a mean-field microkinetic model on RPBE//rev-vdW-DF2 (worse than guessing on published processes) gives Ru thermal ALD process Ru(EtCp)2/(CH3)2NNH2 on Ru(0001) (doses: 10 Pa for 2 s then 100 Pa for 10 s, with 5 s purges) (remark: this model missed its lab check; the model has no sink for the precursor's carbon, so any that stays limits growth; no growth of Ru, with solid C favoured; that may be false, as this functional puts deposition too far uphill) a net Ru GPC at 100 °C of 0.00 atoms/nm² and a net Ru GPC at 200 °C of 0.00 atoms/nm². a mean-field microkinetic model on RPBE//rev-vdW-DF2 (worse than guessing on published processes) predicts that thermal ALD of RuSi on Ru/Si-terminated CsCl-type RuSi(110) from Ru(chd)(CO)3, then Si3H8 (doses: 10 Pa for 2 s then 100 Pa for 10 s, with 5 s purges, chd: 1,3-cyclohexadiene) (remark: this model missed its lab check; growth from the precursor alone may be false; the model has no sink for the precursor's carbon, so any that stays limits growth; no growth of RuSi; that may be false, as this functional puts deposition too far uphill) has a net Ru GPC at 100 °C of 0.00 atoms/nm², a net Si GPC at 100 °C of 0.00 atoms/nm², a net Ru GPC at 200 °C of 0.00 atoms/nm², a net Si GPC at 200 °C of 0.00 atoms/nm², a net Ru GPC at 300 °C of 0.00 atoms/nm² and a net Si GPC at 300 °C of 0.00 atoms/nm².